Relaxed structures from a DFT study of interstitial Na at the 30° Shockley partial in Ge (Fd-3m)

They can include metastable forms and reference structures, such as a clean host or a free molecule. Learned potentials proposed many of the starting structures, and made any amorphous part.

The defect in the perfect supercell (Ge576Na), relaxed in r2SCAN:
577
Lattice="20.8635 -19.6703 0 20.8635 19.6703 0 0 0 16.0607" pbc="T T T"
Ge 20.862 -17.21 0.001
Ge 23.179 -16.393 0.001
Ge 16.226 -13.93 0
Ge 23.175 -13.936 0.001
Ge 18.543 -13.112 0.001
Ge 25.492 -13.117 0.003
Ge 11.592 -10.653 0
Ge 18.541 -10.655 0
Ge 25.476 -10.659 0.007
Ge 13.908 -9.834 0
Ge 20.858 -9.835 0.001
Ge 27.786 -9.83 0.024
Ge 13.909 -7.376 0
Ge 20.859 -7.377 0
Ge 27.802 -7.372 0.003
Ge 9.274 -6.556 0
Ge 16.226 -6.557 0
Ge 23.175 -6.556 0.002
Ge 30.117 -6.543 0.017
Ge 9.274 -4.099 0
Ge 16.227 -4.099 0
Ge 23.178 -4.098 0
Ge 30.127 -4.085 0.003
Ge 37.1 -4.085 0.006
Ge 4.638 -3.279 0
Ge 11.591 -3.279 0
Ge 18.544 -3.28 0.001
Ge 25.495 -3.276 0.002
Ge 32.44 -3.251 0.023
Ge 4.636 -0.822 0
Ge 11.591 -0.822 0
Ge 18.547 -0.823 0
Ge 25.499 -0.818 0
Ge 32.451 -0.797 0.007
Ge 39.412 -0.813 0.001
Ge 0.003 0.003 0.001
Ge 6.954 -0.004 0.001
Ge 13.909 -0.004 0
Ge 20.863 -0.001 0.001
Ge 27.815 0.004 0.002
Ge 34.773 0.009 0.004
Ge 6.95 2.453 0.001
Ge 13.911 2.454 0
Ge 20.867 2.456 0
Ge 27.818 2.462 0
Ge 34.773 2.466 0.001
Ge 9.268 3.268 0.001
Ge 16.231 3.268 0.002
Ge 23.183 3.278 0
Ge 30.135 3.284 0.001
Ge 37.091 3.283 0.001
Ge 9.264 5.726 0.006
Ge 16.239 5.725 0.002
Ge 23.186 5.736 0
Ge 30.137 5.741 0
Ge 11.586 6.531 0.005
Ge 18.554 6.551 0.001
Ge 25.503 6.558 0
Ge 32.454 6.56 0.001
Ge 11.568 8.983 0.038
Ge 18.563 9.009 0.003
Ge 25.505 9.015 -0.001
Ge 20.877 9.836 0.002
Ge 27.821 9.837 0
Ge 13.933 12.327 0.038
Ge 20.87 12.294 0
Ge 27.821 12.294 0
Ge 16.251 13.127 0.005
Ge 23.187 13.115 0
Ge 23.185 15.572 0
Ge 18.554 16.4 0.001
Ge 13.98 9.786 0.122
Ge 19.703 -16.391 2.009
Ge 19.701 -13.933 2.008
Ge 26.652 -13.937 2.009
Ge 15.067 -13.111 2.009
Ge 22.018 -13.114 2.009
Ge 15.066 -10.653 2.008
Ge 22.011 -10.657 2.01
Ge 28.964 -10.661 2.016
Ge 10.433 -9.833 2.008
Ge 17.383 -9.834 2.008
Ge 24.325 -9.834 2.015
Ge 31.278 -9.832 2.028
Ge 10.433 -7.376 2.007
Ge 17.384 -7.377 2.007
Ge 24.332 -7.376 2.01
Ge 31.291 -7.373 2.011
Ge 12.75 -6.556 2.008
Ge 19.701 -6.557 2.008
Ge 26.648 -6.553 2.013
Ge 33.606 -6.542 2.028
Ge 5.797 -4.098 2.007
Ge 12.75 -4.099 2.007
Ge 19.703 -4.1 2.007
Ge 26.654 -4.095 2.009
Ge 33.615 -4.084 2.016
Ge 8.115 -3.279 2.008
Ge 15.068 -3.28 2.008
Ge 22.02 -3.278 2.009
Ge 28.97 -3.27 2.013
Ge 35.934 -3.27 2.012
Ge 1.161 -0.819 2.008
Ge 8.114 -0.822 2.008
Ge 15.069 -0.823 2.007
Ge 22.023 -0.821 2.007
Ge 28.974 -0.812 2.01
Ge 35.933 -0.812 2.01
Ge 3.478 0 2.008
Ge 10.432 -0.004 2.008
Ge 17.387 -0.005 2.008
Ge 24.34 0.001 2.008
Ge 31.29 0.014 2.015
Ge 38.251 0.005 2.009
Ge 3.475 2.457 2.008
Ge 10.431 2.454 2.009
Ge 17.391 2.452 2.009
Ge 24.343 2.459 2.007
Ge 31.294 2.47 2.01
Ge 38.249 2.462 2.008
Ge 5.793 3.275 2.009
Ge 12.751 3.268 2.01
Ge 19.707 3.275 2.008
Ge 26.659 3.28 2.008
Ge 33.613 3.284 2.009
Ge 12.75 5.725 2.016
Ge 19.712 5.732 2.009
Ge 26.662 5.738 2.007
Ge 33.613 5.741 2.008
Ge 15.077 6.521 2.018
Ge 8.106 6.552 2.012
Ge 22.029 6.556 2.008
Ge 28.978 6.56 2.008
Ge 22.033 9.014 2.009
Ge 28.98 9.017 2.007
Ge 17.424 9.84 2.018
Ge 24.348 9.836 2.008
Ge 17.399 12.299 2.016
Ge 24.345 12.294 2.007
Ge 19.717 13.117 2.01
Ge 26.662 13.115 2.008
Ge 19.71 15.575 2.009
Ge 22.027 16.394 2.008
Ge 15.13 8.973 2.099
Ge 20.862 -17.211 4.016
Ge 23.18 -16.392 4.016
Ge 16.225 -13.931 4.016
Ge 23.177 -13.935 4.016
Ge 18.542 -13.113 4.016
Ge 25.494 -13.115 4.017
Ge 11.591 -10.653 4.015
Ge 18.539 -10.655 4.016
Ge 25.49 -10.657 4.017
Ge 13.907 -9.834 4.016
Ge 20.855 -9.835 4.018
Ge 27.806 -9.834 4.021
Ge 13.908 -7.376 4.015
Ge 20.858 -7.377 4.016
Ge 27.812 -7.376 4.016
Ge 9.274 -6.556 4.015
Ge 16.225 -6.557 4.015
Ge 23.175 -6.555 4.018
Ge 30.129 -6.552 4.019
Ge 9.274 -4.099 4.015
Ge 16.227 -4.1 4.015
Ge 23.178 -4.098 4.016
Ge 30.133 -4.094 4.016
Ge 37.095 -4.093 4.017
Ge 4.639 -3.277 4.016
Ge 11.591 -3.28 4.016
Ge 18.544 -3.282 4.015
Ge 25.495 -3.276 4.017
Ge 32.449 -3.268 4.021
Ge 4.637 -0.82 4.015
Ge 11.591 -0.823 4.015
Ge 18.548 -0.825 4.014
Ge 25.498 -0.818 4.016
Ge 32.453 -0.81 4.017
Ge 39.411 -0.817 4.016
Ge 0.001 0.002 4.016
Ge 6.955 -0.001 4.016
Ge 13.91 -0.006 4.016
Ge 20.864 -0.002 4.015
Ge 27.814 0.005 4.018
Ge 34.772 0.006 4.017
Ge 6.953 2.456 4.015
Ge 13.912 2.451 4.017
Ge 20.868 2.456 4.015
Ge 27.818 2.462 4.016
Ge 34.772 2.463 4.016
Ge 9.271 3.275 4.016
Ge 16.232 3.263 4.02
Ge 23.184 3.278 4.015
Ge 30.134 3.285 4.018
Ge 37.09 3.282 4.016
Ge 9.269 5.732 4.017
Ge 16.24 5.719 4.026
Ge 23.187 5.735 4.015
Ge 30.136 5.742 4.016
Ge 11.587 6.551 4.019
Ge 18.553 6.552 4.017
Ge 25.503 6.558 4.015
Ge 32.454 6.56 4.016
Ge 11.588 9.009 4.022
Ge 18.568 9.011 4.026
Ge 25.508 9.015 4.014
Ge 13.903 9.841 4.038
Ge 20.881 9.836 4.02
Ge 27.823 9.837 4.015
Ge 13.915 12.3 4.022
Ge 20.873 12.294 4.018
Ge 27.821 12.295 4.014
Ge 16.233 13.119 4.019
Ge 23.189 13.116 4.016
Ge 23.186 15.573 4.015
Ge 18.549 16.396 4.016
Ge 19.703 -16.391 6.023
Ge 19.701 -13.933 6.023
Ge 26.655 -13.936 6.023
Ge 15.066 -13.111 6.023
Ge 22.018 -13.114 6.024
Ge 15.065 -10.654 6.023
Ge 22.015 -10.656 6.023
Ge 28.971 -10.657 6.023
Ge 10.433 -9.834 6.023
Ge 17.381 -9.834 6.023
Ge 24.331 -9.834 6.024
Ge 31.288 -9.833 6.023
Ge 10.433 -7.376 6.022
Ge 17.383 -7.377 6.023
Ge 24.335 -7.377 6.023
Ge 31.293 -7.375 6.023
Ge 12.75 -6.557 6.023
Ge 19.7 -6.557 6.024
Ge 26.652 -6.554 6.024
Ge 33.61 -6.551 6.023
Ge 5.798 -4.098 6.022
Ge 12.75 -4.1 6.022
Ge 19.703 -4.1 6.023
Ge 26.655 -4.096 6.023
Ge 33.615 -4.092 6.023
Ge 8.116 -3.279 6.023
Ge 15.068 -3.282 6.023
Ge 22.019 -3.278 6.024
Ge 28.972 -3.275 6.024
Ge 35.932 -3.273 6.023
Ge 1.161 -0.819 6.023
Ge 8.114 -0.821 6.022
Ge 15.07 -0.825 6.022
Ge 22.023 -0.82 6.023
Ge 28.976 -0.816 6.023
Ge 35.933 -0.815 6.023
Ge 3.478 0 6.023
Ge 10.432 -0.003 6.023
Ge 17.389 -0.01 6.023
Ge 24.339 0.001 6.024
Ge 31.292 0.007 6.024
Ge 38.251 0.003 6.023
Ge 17.395 2.445 6.022
Ge 3.476 2.458 6.023
Ge 10.432 2.455 6.022
Ge 24.342 2.459 6.023
Ge 31.294 2.465 6.023
Ge 38.249 2.461 6.023
Ge 5.794 3.277 6.023
Ge 12.75 3.272 6.023
Ge 19.709 3.274 6.023
Ge 26.658 3.281 6.023
Ge 33.612 3.282 6.024
Ge 12.752 5.73 6.022
Ge 19.714 5.732 6.022
Ge 26.661 5.739 6.022
Ge 33.613 5.74 6.023
Ge 15.07 6.55 6.023
Ge 8.109 6.555 6.023
Ge 22.03 6.555 6.023
Ge 28.977 6.561 6.023
Ge 15.079 9.009 6.023
Ge 22.04 9.013 6.022
Ge 28.98 9.018 6.022
Ge 17.396 9.837 6.023
Ge 24.353 9.837 6.023
Ge 17.395 12.295 6.022
Ge 24.348 12.294 6.022
Ge 19.712 13.116 6.023
Ge 26.664 13.115 6.023
Ge 19.709 15.574 6.022
Ge 22.026 16.394 6.023
Ge 20.863 -17.211 8.03
Ge 23.18 -16.392 8.03
Ge 16.225 -13.932 8.03
Ge 23.177 -13.935 8.03
Ge 18.543 -13.113 8.031
Ge 25.494 -13.114 8.03
Ge 11.591 -10.653 8.03
Ge 18.54 -10.655 8.029
Ge 25.491 -10.657 8.028
Ge 13.908 -9.834 8.031
Ge 20.855 -9.835 8.029
Ge 27.807 -9.834 8.027
Ge 13.908 -7.377 8.03
Ge 20.859 -7.377 8.03
Ge 27.813 -7.376 8.029
Ge 9.275 -6.556 8.031
Ge 16.225 -6.557 8.031
Ge 23.175 -6.555 8.03
Ge 30.13 -6.553 8.028
Ge 9.274 -4.099 8.03
Ge 16.227 -4.1 8.03
Ge 23.178 -4.098 8.03
Ge 30.134 -4.094 8.029
Ge 37.095 -4.093 8.028
Ge 4.64 -3.277 8.03
Ge 11.591 -3.28 8.03
Ge 18.545 -3.282 8.032
Ge 25.495 -3.276 8.03
Ge 32.45 -3.269 8.027
Ge 4.638 -0.82 8.03
Ge 11.592 -0.823 8.03
Ge 18.548 -0.825 8.031
Ge 25.498 -0.818 8.03
Ge 32.454 -0.812 8.028
Ge 39.411 -0.817 8.03
Ge 0.001 0.002 8.03
Ge 6.955 -0.001 8.03
Ge 13.91 -0.006 8.03
Ge 20.864 -0.002 8.031
Ge 27.815 0.004 8.029
Ge 34.772 0.005 8.03
Ge 6.953 2.456 8.03
Ge 13.912 2.451 8.028
Ge 20.868 2.455 8.03
Ge 27.818 2.462 8.03
Ge 34.772 2.463 8.03
Ge 9.271 3.274 8.03
Ge 16.232 3.263 8.027
Ge 23.184 3.278 8.031
Ge 30.134 3.285 8.029
Ge 37.09 3.281 8.03
Ge 9.27 5.732 8.028
Ge 16.24 5.718 8.019
Ge 23.188 5.735 8.03
Ge 30.136 5.742 8.029
Ge 11.588 6.551 8.027
Ge 18.553 6.552 8.029
Ge 25.504 6.558 8.031
Ge 32.454 6.56 8.031
Ge 11.588 9.008 8.023
Ge 18.569 9.011 8.019
Ge 25.508 9.015 8.031
Ge 13.903 9.841 8.009
Ge 20.882 9.836 8.027
Ge 27.823 9.837 8.031
Ge 13.916 12.3 8.023
Ge 20.874 12.294 8.028
Ge 27.821 12.294 8.03
Ge 16.234 13.119 8.027
Ge 23.19 13.116 8.03
Ge 23.186 15.573 8.029
Ge 18.55 16.396 8.03
Ge 15.13 8.973 9.947
Ge 19.703 -16.39 10.038
Ge 19.701 -13.933 10.037
Ge 26.652 -13.937 10.036
Ge 15.067 -13.111 10.038
Ge 22.018 -13.114 10.037
Ge 15.067 -10.654 10.038
Ge 22.011 -10.656 10.035
Ge 28.965 -10.661 10.031
Ge 10.433 -9.834 10.039
Ge 17.383 -9.835 10.038
Ge 24.326 -9.834 10.031
Ge 31.279 -9.833 10.019
Ge 10.433 -7.376 10.038
Ge 17.384 -7.377 10.038
Ge 24.332 -7.376 10.036
Ge 31.292 -7.374 10.034
Ge 12.75 -6.557 10.039
Ge 19.701 -6.558 10.039
Ge 26.649 -6.553 10.033
Ge 33.606 -6.542 10.019
Ge 5.798 -4.098 10.037
Ge 12.751 -4.099 10.038
Ge 19.704 -4.1 10.038
Ge 26.654 -4.095 10.037
Ge 33.616 -4.085 10.031
Ge 8.115 -3.279 10.038
Ge 15.068 -3.281 10.038
Ge 22.02 -3.278 10.039
Ge 28.97 -3.27 10.033
Ge 35.935 -3.27 10.034
Ge 1.161 -0.818 10.037
Ge 8.114 -0.822 10.037
Ge 15.069 -0.823 10.038
Ge 22.023 -0.821 10.038
Ge 28.975 -0.813 10.036
Ge 35.933 -0.812 10.036
Ge 3.478 0 10.038
Ge 10.432 -0.004 10.038
Ge 17.387 -0.006 10.038
Ge 24.34 0.001 10.039
Ge 31.29 0.013 10.031
Ge 38.252 0.004 10.038
Ge 3.475 2.457 10.037
Ge 10.431 2.453 10.036
Ge 17.391 2.451 10.037
Ge 24.343 2.458 10.038
Ge 31.294 2.469 10.035
Ge 38.249 2.462 10.037
Ge 5.793 3.275 10.037
Ge 12.751 3.267 10.036
Ge 19.707 3.274 10.038
Ge 26.659 3.28 10.038
Ge 33.613 3.283 10.037
Ge 12.75 5.724 10.03
Ge 19.713 5.732 10.036
Ge 26.662 5.738 10.038
Ge 33.613 5.74 10.038
Ge 15.077 6.521 10.028
Ge 8.106 6.551 10.034
Ge 22.029 6.556 10.038
Ge 28.978 6.559 10.039
Ge 22.033 9.014 10.036
Ge 28.98 9.017 10.038
Ge 17.425 9.84 10.028
Ge 24.349 9.836 10.038
Ge 17.4 12.299 10.03
Ge 24.346 12.294 10.037
Ge 19.717 13.117 10.036
Ge 26.663 13.115 10.038
Ge 19.711 15.575 10.036
Ge 22.028 16.394 10.038
Ge 13.981 9.785 11.925
Ge 20.862 -17.21 12.045
Ge 23.18 -16.393 12.045
Ge 16.226 -13.93 12.045
Ge 23.175 -13.935 12.045
Ge 18.544 -13.112 12.046
Ge 25.492 -13.117 12.044
Ge 11.592 -10.654 12.046
Ge 18.542 -10.655 12.045
Ge 25.475 -10.658 12.039
Ge 13.908 -9.834 12.046
Ge 20.858 -9.835 12.046
Ge 27.786 -9.83 12.023
Ge 13.909 -7.376 12.045
Ge 20.86 -7.377 12.045
Ge 27.802 -7.372 12.043
Ge 9.274 -6.556 12.046
Ge 16.226 -6.557 12.046
Ge 23.176 -6.556 12.045
Ge 30.117 -6.543 12.03
Ge 9.274 -4.099 12.045
Ge 16.227 -4.1 12.045
Ge 23.179 -4.098 12.046
Ge 30.127 -4.085 12.043
Ge 37.1 -4.086 12.04
Ge 4.639 -3.279 12.046
Ge 11.591 -3.28 12.046
Ge 18.544 -3.28 12.046
Ge 25.495 -3.276 12.046
Ge 32.44 -3.25 12.024
Ge 4.636 -0.821 12.045
Ge 11.591 -0.822 12.045
Ge 18.547 -0.823 12.045
Ge 25.499 -0.818 12.045
Ge 32.45 -0.796 12.039
Ge 39.412 -0.813 12.044
Ge 0.003 0.003 12.045
Ge 6.954 -0.004 12.045
Ge 13.909 -0.004 12.046
Ge 20.864 -0.002 12.046
Ge 27.815 0.004 12.046
Ge 34.774 0.009 12.044
Ge 6.95 2.453 12.044
Ge 13.911 2.453 12.045
Ge 20.867 2.456 12.045
Ge 27.819 2.462 12.045
Ge 34.773 2.466 12.045
Ge 9.269 3.268 12.045
Ge 16.23 3.268 12.045
Ge 23.184 3.278 12.046
Ge 30.135 3.283 12.046
Ge 37.091 3.283 12.046
Ge 9.264 5.726 12.04
Ge 16.239 5.725 12.043
Ge 23.187 5.736 12.045
Ge 30.137 5.74 12.045
Ge 11.586 6.531 12.04
Ge 18.554 6.551 12.044
Ge 25.503 6.558 12.046
Ge 32.455 6.559 12.046
Ge 11.569 8.983 12.008
Ge 18.563 9.009 12.043
Ge 25.506 9.015 12.045
Ge 20.877 9.836 12.045
Ge 27.822 9.837 12.046
Ge 13.934 12.326 12.008
Ge 20.871 12.294 12.045
Ge 27.821 12.294 12.045
Ge 16.251 13.127 12.04
Ge 23.188 13.115 12.046
Ge 23.185 15.573 12.045
Ge 18.555 16.399 12.045
Ge 19.706 -16.388 14.054
Ge 19.703 -13.931 14.053
Ge 26.64 -13.949 14.053
Ge 15.067 -13.111 14.054
Ge 22.02 -13.113 14.054
Ge 15.067 -10.654 14.053
Ge 22.015 -10.655 14.053
Ge 28.861 -10.695 14.053
Ge 31.15 -9.885 14.054
Ge 10.433 -9.834 14.054
Ge 17.384 -9.834 14.054
Ge 24.33 -9.834 14.054
Ge 10.433 -7.376 14.053
Ge 17.384 -7.377 14.053
Ge 24.332 -7.376 14.053
Ge 31.249 -7.344 14.053
Ge 12.75 -6.556 14.053
Ge 19.701 -6.557 14.054
Ge 26.648 -6.552 14.054
Ge 33.612 -6.403 14.054
Ge 5.797 -4.098 14.053
Ge 12.75 -4.099 14.053
Ge 19.703 -4.1 14.053
Ge 26.654 -4.094 14.053
Ge 33.615 -3.975 14.053
Ge 8.115 -3.279 14.053
Ge 15.068 -3.28 14.053
Ge 22.02 -3.278 14.054
Ge 28.97 -3.271 14.054
Ge 35.96 -3.251 14.054
Ge 1.159 -0.82 14.053
Ge 8.113 -0.822 14.053
Ge 15.069 -0.823 14.053
Ge 22.023 -0.82 14.053
Ge 28.975 -0.813 14.053
Ge 35.94 -0.796 14.054
Ge 3.476 -0.004 14.053
Ge 10.431 -0.004 14.053
Ge 17.387 -0.005 14.054
Ge 24.34 0.001 14.054
Ge 31.291 0.009 14.054
Ge 38.258 0.012 14.054
Ge 3.47 2.453 14.053
Ge 10.43 2.454 14.053
Ge 17.391 2.452 14.053
Ge 24.343 2.459 14.053
Ge 31.295 2.466 14.053
Ge 38.252 2.468 14.053
Ge 5.787 3.266 14.053
Ge 12.749 3.27 14.054
Ge 19.707 3.275 14.053
Ge 26.659 3.28 14.054
Ge 33.613 3.283 14.054
Ge 12.751 5.728 14.053
Ge 19.712 5.733 14.053
Ge 26.661 5.738 14.053
Ge 33.614 5.74 14.053
Ge 8.097 6.523 14.054
Ge 15.075 6.531 14.054
Ge 22.028 6.556 14.053
Ge 28.978 6.56 14.053
Ge 15.115 8.984 14.053
Ge 22.032 9.014 14.053
Ge 28.98 9.017 14.053
Ge 17.415 9.837 14.054
Ge 24.348 9.836 14.053
Na 12.748 10.657 14.054
Ge 17.395 12.296 14.053
Ge 24.346 12.294 14.053
Ge 19.713 13.117 14.054
Ge 26.662 13.114 14.053
Ge 19.709 15.575 14.053
Ge 22.026 16.393 14.053
